Computed values

With r²SCAN, we obtain for LaIr3Si2 (P6/mmm) a La 5d electron count per atom (filled states) of 2.1, an occupied La 5d band center relative to the Fermi level of -3.23 eV, a La 4f electron count per atom (filled states) of 0.2, an occupied La 4f band center relative to the Fermi level of -2.29 eV, an Ir 5d electron count per atom (filled states) of 8.1 and an occupied Ir 5d band center relative to the Fermi level of -3.33 eV.